First-principles data

At the LAK on r2SCAN geometries level, Te-doped 3C-SiC (F-43m) with 6.25% of the Si sites substituted (3.0×10²¹ cm⁻³) (neutral dopants in a periodic supercell, undoped r2SCAN lattice parameters, without SOC) (remark: not checked against measurements) shows a mean energy of the Te s level in the conduction band (above the valence band edge) of 4.07 eV, a bottom of the Te s level in the conduction band (above the valence band edge) of 3.68 eV, a top of the Te s level in the conduction band (above the valence band edge) of 4.35 eV, a filling of the Te s level in the conduction band of 0.0 % and a share on Te of the Te s level in the conduction band of 30 %.